Calculated properties

At the r²SCAN+U fit to orders, Monte Carlo level, rhombohedral MnNiF6 (R-3, no. 148) (transition: Curie) shows a TC (energy-mapping method) of 45 K. Experiment gives it a Curie temperature of 39 K (ordered VF3 type).
At the HSE06 level, Hf2SnS6 (P-3m1) shows a calculated Eg^dir of 2.57 eV.